1. Fe1 Ni3 (I4/mmm, no. 139): r2SCAN meta-GGA C12 170.6 GPa, C13 167.6 GPa, C33 296.4 GPa, C44 131.3 GPa, maximum site-projected spin moment 3.135 μ_B, Voigt-Reuss-Hill Poisson ratio ν_VRH 0.298 [measured: Fe0.25Ni0.75 (Pm-3m): ordered moment = 3.1 μB (single crystal, for Fe, 300 K, atomically ordered, neutron scattering)]
2. Al8 Au1 Ga4 La2 Pt1 (I4/mmm, no. 139): GGA-PBEsol (remark: doubtful) C12 68.85 GPa
3. Cr1 H3 (Pm-3m, no. 221): GGA-PBEsol C12 49.96 GPa, C44 121.0 GPa, Voigt-Reuss-Hill Poisson ratio ν_VRH 0.168, longitudinal acoustic velocity (polycrystalline average) 8.659 km/s, S-wave velocity of the polycrystalline material 5.471 km/s, Debye characteristic temperature from elastic data 1051 K
4. Cr1 Ir3 (Pm-3m, no. 221): r2SCAN meta-GGA C12 208.2 GPa, C44 261.5 GPa, maximum site-projected spin moment 2.478 μ_B, Voigt-Reuss-Hill Poisson ratio ν_VRH 0.222, longitudinal acoustic velocity (polycrystalline average) 5.651 km/s, S-wave velocity of the polycrystalline material 3.377 km/s
5. Cs1 Se2 Sm1 (R-3m, no. 166): GGA-PBEsol C12 20.42 GPa, C13 22.86 GPa, C33 62.07 GPa, C44 20.09 GPa, maximum site-projected spin moment 5.318 μ_B, Voigt-Reuss-Hill Poisson ratio ν_VRH 0.295
6. Rh1 Te1 V1 (F-43m, no. 216): GGA-PBEsol C12 122.6 GPa, C44 30.15 GPa, maximum site-projected spin moment 1.913 μ_B, Voigt-Reuss-Hill Poisson ratio ν_VRH 0.412, longitudinal acoustic velocity (polycrystalline average) 4.494 km/s, S-wave velocity of the polycrystalline material 1.736 km/s
7. O2 V1 (Fm-3m, no. 225), lattice parameters set to WO2 values: GGA-PBEsol C12 24.64 GPa, C44 36.03 GPa, maximum site-projected spin moment 1.164 μ_B, Voigt-Reuss-Hill Poisson ratio ν_VRH 0.288, longitudinal acoustic velocity (polycrystalline average) 7.435 km/s, S-wave velocity of the polycrystalline material 4.054 km/s
8. Fe2 Mn1 Ni1 (Fm-3m, no. 225): GGA-PBEsol C12 175.5 GPa, C44 139.3 GPa, maximum site-projected spin moment 2.329 μ_B, Voigt-Reuss-Hill Poisson ratio ν_VRH 0.382